{"formula": "Hg2Zn3CdS2Se4", "sg": "P1", "xc": "Stillinger-Weber (force field)", "K_0 [GPa]": 66}
{"formula": "CsMnInCl6", "sg": "P312", "case": "(11-20) surface plane, film 13.1 angstroms in thickness", "xc": "vdW-DF2", "ionisation energy [eV]": 6.36}